PET-MAD-S 1.6 (machine-learned potential) gives orthorhombic PbSi3CGe3 (Pmm2) a minimum optical phonon frequency ω_min at the Γ point (imaginary modes negative) of 79.48 cm⁻¹.